## Au3AgCs4O4 (space group Fmm2, orthorhombic)
PBE results
remark: doubtful: it includes the strain energy of another functional's geometry
energy of mixing from CsAuO and CsAgO in the I4/mmm structure: -4.352 meV/atom